Calculated properties

ordered Zn0.5Cd0.5S0.25Se0.5Te0.25 (Amm2) by DFT-HSE06 (remark: doubtful: it includes the strain energy of another functional's geometry) → enthalpy of mixing ΔH_mix from the Amm2 end members Cd4SSe2Te and Zn4SSe2Te 14.78 meV atom⁻¹